Sr3CaMn2O5S2 (space group I-4m2) by r²SCAN → field gradient Vzz (Ca) -3.50 ×10²¹ V/m², field gradient's asymmetry (Ca) 0.00, quadrupole coupling size (Ca) 3.45 MHz, highest NQR line (Ca) 0.739 MHz, field gradient Vzz (Mn) -5.78 ×10²¹ V/m², field gradient's asymmetry (Mn) 0.00